According to hybrid DFT (HSE06), Ti3TaNb2W3Al3 in Imm2 (+1% biaxial strain in the (001) plane) has a strain energy of 2.321 meV per atom and a mean in-plane stress σ_∥ (positive = tensile) of 2.282 GPa. According to PET-MAD-S 1.6 (machine-learned potential), CsAgSnCl6 in P312 has a VRH shear modulus G of 4.45 GPa, an aggregate Young's modulus Y (VRH) of 12.19 GPa, a second-order elastic constant C11 of 24.17 GPa, a second-order elastic constant C12 of 16.46 GPa, a second-order elastic constant C13 of 10.56 GPa and a second-order elastic constant C33 of 18.93 GPa. At the DFT (r2SCAN) level, orthorhombic Al5As2PSb2 in Imm2 shows a D_calc of 3.745 g/cm^3, an average nearest-neighbor distance of 2.471 Å, an a of 4.123 Å, a length of lattice vector b of 20.60 Å, a lattice constant c of 5.840 Å and an average nearest-neighbor distance at the 4-coordinate Al site of 2.529 Å. At the rVV10 level, orthorhombic AtBr3Hf4N4 in Fmm2 shows a conduction-band effective mass of 0.48 m0.